Computed values

Task: estimate the r²SCAN+D3(BJ) result for Sb_Se (site 2 of 4) in S1 Se1 W1 (space group P3m1, trigonal) (1 of 12 replaced) (remark: doubtful: the moment doesn't fit the electron count, so bands are partly filled on this k-mesh).
Answer: net spin moment of the cell 0.875 μB and largest spin moment on one atom 0.130 μB